Task: estimate the r²SCAN, from the Fermi surface result for Ca₂NaN (space group R3m, No. 160).
Answer: mean plasma frequency 3.72 eV

Q: What does r²SCAN, from the Fermi surface give for TlCuAs (space group P4/nmm, No. 129)?
A: The mean plasma frequency is 4.76 eV.

Q: What does r²SCAN, from the Fermi surface give for Ru₂ScP₂ (space group I4/mmm, No. 139)?
A: The mean plasma frequency is 4.38 eV.

Task: estimate the r²SCAN, from the Fermi surface result for In₃RuY₄ (space group Im-3m, No. 229).
Answer: mean plasma frequency 2.94 eV

Task: estimate the r²SCAN, from the Fermi surface result for 1T-TiTe2 (space group P-3m1).
Answer: mean plasma frequency 3.01 eV

Task: estimate the r²SCAN+rVV10, from the Fermi surface result for L12 Au₃Ag.
Answer: mean plasma frequency 8.48 eV

Q: What does r²SCAN, from the Fermi surface give for NbSi₂ (niobium disilicide) (space group Cmcm, No. 63)?
A: The mean plasma frequency is 4.14 eV.
When NbSi2 (P6222) is measured, the plasma energy is 2.3 eV (optical).

Task: estimate the r²SCAN+rVV10, from the Fermi surface result for Tl₄CsSb₂ (space group Cmmm, No. 65).
Answer: mean plasma frequency 2.89 eV

Q: What does r²SCAN+rVV10, from the Fermi surface give for Ir₂Sc₃ (space group P-3m1, No. 164)?
A: The mean plasma frequency is 3.81 eV.

Task: estimate the r²SCAN, from the Fermi surface result for Mo₂B₃ (space group Cmcm, No. 63).
Answer: mean plasma frequency 5.68 eV

Q: What does r²SCAN, from the Fermi surface give for Cr₂La₃N₆ (space group I4/mmm, No. 139)?
A: The mean plasma frequency is 2.68 eV.

Task: estimate the r²SCAN, from the Fermi surface result for In₅CaO₈ (space group F-43m, No. 216).
Answer: mean plasma frequency 2.66 eV

Q: What does r²SCAN+rVV10, from the Fermi surface give for Ge₄SbTe₅ (GST415) (space group Immm, No. 71)?
A: The mean plasma frequency is 4.32 eV.

Q: What does r²SCAN, from the Fermi surface give for CaCu4In (space group F-43m)?
A: The mean plasma frequency is 5.12 eV.

Task: estimate the r²SCAN, from the Fermi surface result for AlPtSc₄ (space group F-43m, No. 216).
Answer: mean plasma frequency 1.30 eV

Q: What does r²SCAN, from the Fermi surface give for BiPd₂Te (space group P-6m2, No. 187)?
A: The mean plasma frequency is 5.24 eV.

Task: estimate the r²SCAN, from the Fermi surface result for ReNbSi (space group P-62m, No. 189).
Answer: mean plasma frequency 2.80 eV

Q: What does PBEsol, from the Fermi surface give for PbTlCs (space group Cm, No. 8)?
A: The mean plasma frequency is 2.93 eV.

Task: estimate the r²SCAN, from the Fermi surface result for GaBaGe (space group P6₃/mmc, No. 194).
Answer: mean plasma frequency 3.20 eV

Q: What does r²SCAN+rVV10, from the Fermi surface give for Mo₂Nb₃ (space group I4/mmm, No. 139)?
A: The mean plasma frequency is 7.40 eV.

Task: estimate the r²SCAN, from the Fermi surface result for Sc3SiC3 (space group Cmcm).
Answer: mean plasma frequency 2.53 eV

Task: estimate the r²SCAN+rVV10, from the Fermi surface result for InHgBa (space group Imm2, No. 44).
Answer: mean plasma frequency 2.56 eV

Task: estimate the r²SCAN, from the Fermi surface result for ScNb3C4 (space group Pm-3m).
Answer: mean plasma frequency 5.77 eV

Task: estimate the r²SCAN, from the Fermi surface result for Zr4Ru (space group I4/m).
Answer: mean plasma frequency 4.18 eV